Computed values

Calculations on the initial uptake of MoO2Cl2 after the inhibitor trichloro(propyl)silane (100 Pa; a layer with a one-molecule gap in each cell wherever it stays) on clean Mo(110) vs. a-Si3N4 bearing 4.3 NH2/nm² and 4.3 NH/nm² (p_precursor = 10 Pa) with transition-state theory on rev-vdW-DF2//r2SCAN+rVV10 (no better than guessing on published processes) (remark: this method missed its lab check on sticking probabilities; first steps on ideal surfaces, not a film's selectivity; one patch of a glass that a learned potential made; the slab has a lower form; this approach missed its lab check on selectivity; uptake on Mo(110) may be too high; uptake on Si3N4 is rough) yield a log10 of the uptake rate on Mo(110) over that on Si3N4 (250 °C) of 10.4.